DFT (r2SCAN) gives WURb₂Sb₂O₁₂ (No. 3) a K0 of 50 GPa.